Simulation summary

crystal & case & theory & remark & Eth (thermochemical, 0 K) [eV] \\
\hline
the gas-phase dissociative electron attachment e⁻ + GeCl3(OiPr) → GeCl3 + OiPr⁻ & - & B2GP-PLYP-D3(BJ)//ωB97X-D3(BJ) & not checked against measurements & 2.05 \\
gas-phase dissociative ionization e⁻ + InMe2(NSi2H6) → InMe(NSi2H6)⁺ + CH3 + 2 e⁻ & - & PBE0-D3(BJ)//ωB97X-D3(BJ) & not checked against measurements & 8.93 \\
gas-phase dissociative ionization e⁻ + GaCl2(NHtBu) → GaCl(NHtBu) + Cl⁺ + 2 e⁻ & - & ωB97M-V//ωB97X-D3(BJ) & not checked against measurements & 17.33 \\
fragmentation of the vapor-phase tetrahydrofuran adduct SnF4·THF on electron capture into a neutral fluorine atom and [SnF3·THF]⁻ (a cluster of weakly bound fragments) & thf: tetrahydrofuran & B2GP-PLYP-D3(BJ)//ωB97X-D3(BJ) & not checked against measurements & 0.99 \\